Simulation summary

1. HfO2 in the centrosymmetric orthorhombic Pbcn structure with lanthanum substituting for 6.25% of the cations and hydrogen for 3.12% of the anions, stress-free, one quasi-random Hf30La2O62H2 cell: HSE06 on r²SCAN+rVV10 geometries (remark: not checked against measurements) ΔE_HOMO relative to the polar Pca2_1 phase, aligned at the anions -0.23 eV, conduction band minimum relative to that of the polar Pca21 phase (aligned at the anions) 0.19 eV
2. Pbcn-phase Hf0.5Zr0.5O2 with Ge and Ce substituting 3.12% and 3.12% of the cations, respectively, stress-free, one quasi-random Hf15Zr15GeCeO64 cell: HSE06 on r²SCAN+rVV10 geometries (remark: not checked against measurements) ΔE_HOMO relative to the polar Pca2_1 phase, aligned at the anions -0.32 eV, conduction band minimum relative to that of the polar Pca21 phase (aligned at the anions) 0.00 eV